First-principles data

compound  symmetry  functional  remark  top zone-centre optical mode [1/cm]
La2Ni2Ag  P4/mbm  SevenNet-0 (machine-learned potential)  without LO-TO splitting  138